Simulation summary

amorphous indium gallium zinc oxide with an atomic ratio of In:Ga:Zn = 1:1:4, Zn atom (bonded to 4 O; 2.42 Å from the defect) at interstitial H (charge +1; as a hydroxyl; nearest metals Zn at 2.3 Å, Zn at 2.4 Å, Zn at 2.4 Å, In at 2.5 Å and Zn at 2.6 Å); r²SCAN (remark: such values missed their lab check; a learned potential made the glass; includes a lasting rearrangement of the glass); ⁶⁷Zn quadrupole coupling C_Q (eQV_zz/h) 11.1 MHz; asymmetry parameter η of the electric field gradient tensor 0.51
InGaZnO4 (amorphous, quench rate = 3 K/ps), Zn atom (bonded to 4 O; 2.71 Å from the defect) at interstitial H (charge +1; as a hydroxyl; nearest metals Ga at 2.4 Å, In at 2.6 Å, Zn at 2.7 Å, Zn at 2.7 Å and Ga at 2.9 Å); LAK on r2SCAN geometries (remark: such values missed their lab check; a learned potential made the glass); ⁶⁷Zn quadrupole coupling C_Q (eQV_zz/h) 16.3 MHz
amorphous indium gallium zinc oxide with an atomic ratio of In:Ga:Zn = 1:1:2, Zn atom (neighbours O at 1.91, 1.97, 1.99 and 2.04 Å; nearest metal Zn at 3.06 Å; 2.42 Å from the defect) at interstitial H (charge +1; as a hydroxyl; nearest metals Ga at 2.3 Å, Zn at 2.4 Å, Ga at 2.7 Å, Zn at 2.9 Å and Ga at 3.6 Å); LAK on r2SCAN geometries (remark: such values missed their lab check; a learned potential made the glass); ⁶⁷Zn quadrupole coupling C_Q (eQV_zz/h) -14.9 MHz; asymmetry parameter η of the electric field gradient tensor 0.75
amorphous In-Ga-Zn oxide (In:Ga:Zn = 1:3:6), Zn atom (bonded to 5 O at 1.95 to 2.31 Å), defect-free, quenched sample 2; r²SCAN (remark: such values missed their lab check; a learned potential made the glass; the sign means little, as η is near 1); ⁶⁷Zn quadrupole coupling C_Q (eQV_zz/h) -11.3 MHz; asymmetry parameter η of the electric field gradient tensor 0.92
amorphous indium zinc oxide with an atomic In:Zn ratio of 1:3, Zn atom (bonded to 5 O; 3.33 Å from the defect) at interstitial H (charge -1; as a hydroxyl; nearest metals Zn at 2.3 Å, Zn at 2.4 Å, Zn at 2.5 Å, Zn at 2.7 Å and Zn at 2.9 Å); r²SCAN (remark: such values missed their lab check; a learned potential made the glass; it may ionize in a larger cell; metals trap two of the electrons, and in HSE06 such forms are almost never as stable as charge +1; includes a lasting rearrangement of the glass); ⁶⁷Zn quadrupole coupling C_Q (eQV_zz/h) 26.7 MHz; asymmetry parameter η of the electric field gradient tensor 0.24
amorphous indium gallium zinc oxide with an atomic ratio of In:Ga:Zn = 5:1:6, Zn atom (bonded to 4 O; 2.42 Å from the defect) at interstitial H (charge -1; as H on metal; nearest metals Ga at 1.6 Å, Ga at 2.4 Å, Zn at 2.4 Å, Zn at 2.9 Å and In at 3.2 Å); LAK on r2SCAN geometries (remark: such values missed their lab check; a learned potential made the glass; usually not the lowest form at this charge); ⁶⁷Zn quadrupole coupling C_Q (eQV_zz/h) 10.6 MHz
amorphous indium gallium zinc oxide with an atomic ratio of In:Ga:Zn = 1:3:2, Zn atom (bonded to 5 O at 1.92 to 2.24 Å), no defects, quench #3; r²SCAN (remark: such values missed their lab check; a learned potential made the glass); ⁶⁷Zn quadrupole coupling C_Q (eQV_zz/h) 9.3 MHz; asymmetry parameter η of the electric field gradient tensor 0.72
amorphous indium zinc oxide with an atomic In:Zn ratio of 1:2, Zn atom (bonded to 4 O at 1.95 to 2.06 Å), no defects, quench #2; r²SCAN (remark: such values missed their lab check; a learned potential made the glass); ⁶⁷Zn quadrupole coupling C_Q (eQV_zz/h) 18.9 MHz; asymmetry parameter η of the electric field gradient tensor 0.68